DFT results

beta-Sn3N4 (P63/m) | PBE+D3 (remark: doubtful: it includes the strain energy of another functional's geometry) | ΔHf 0.26 eV per atom
thiospinel Rh2CuS4 | rVV10 (remark: doubtful: it includes the strain energy of another functional's geometry) | ΔHf -0.55 eV per atom